Calculated properties

At the rev-vdW-DF2 level, Hf3TcCl2 in P4mm shows a formation energy of -0.85 eV atom⁻¹.
According to DFT (PBEsol), ScTaRu2 in No. 225 has a magnetization M of 0.00 μB/atom.
According to isotropic Eliashberg theory in PBEsol, La3Th in No. 123 has a Tc (isotropic Migdal–Eliashberg) of 10.9 K.
At the an independent-particle absorption spectrum (r2SCAN+rVV10, shifted to HSE06's gap) level, Hg4BrF in No. 107 shows a birefringence Δn at 589 nm of 4.525 and a computed absorption onset offset E_onset − Eg of 0.02 eV.
At the r2SCAN+D4 level, ZrNBr in Pmmn shows a static dielectric constant of 15.4.
At the isotropic Eliashberg theory in PBEsol level, TiBeSi in P63/mmc shows a Tc (isotropic Migdal–Eliashberg) of 0.0 K.
According to r2SCAN+rVV10, EuTe2 in No. 140 has a formation energy of -1.34 eV atom⁻¹.
According to HSE06 hybrid DFT, TlBr in Cmcm has a computed bandgap of 2.69 eV. Measurements on TlBr (CsCl type, Pm-3m) find a band gap of 2.68 eV.
At the r2SCAN, of the electrons alone, at long wavelengths level, RbB3O5 in C2 shows an optical index n of 1.578 and a n_max − n_min of 0.074.
According to PET-MAD, quasi-harmonic to first order (on a structure that the potential relaxed and DFT didn't), CaPbLaF7 in No. 44 has an αL (directional avg., 300 K, ML potential) of 26.9 ppm/K, an average Grüneisen parameter at 300 K from a machine-learning potential of 2.74, an αa(300 K) from a machine-learned interatomic potential of 28.7 ppm/K, a MLIP-predicted axial thermal expansion coefficient αb at 300 K of 19.2 ppm/K and a coefficient of linear thermal expansion parallel to c at 300 K (machine learning force field) of 32.9 ppm/K.
According to r2SCAN+D4, ZnMoTeO6 in No. 18 (remark: without LO-TO splitting) has a highest phonon wavenumber at q = 0 (without LO–TO splitting) of 980 cm^-1.
According to r2SCAN+rVV10, NaBBr4 in No. 88 has a crystal density of 3.50 g/cm3, an energy relative to competing phases of 72 meV/atom and an E_coh per atom of 3.12 eV atom⁻¹.